Simulation summary

Crystal & Space group & Case & Functional & Remark & Energy of formation [eV] \\
\hline
ordered Sn0.3125Ge0.6875 & Pmm2, orthorhombic & neutral vacancy on the Sn sublattice (VSn) (site 1 of 3), Sn-rich environment, 32 atoms per supercell & r²SCAN & doubtful: it includes the strain energy of another functional's geometry & 2.8 \\